Simulation summary

At the DFT-r2SCAN level, La<sub>2</sub>Rh<sub>3</sub>CuSi<sub>4</sub> (space group P-4m2) shows a states at the Fermi level of 0.67 per eV per atom.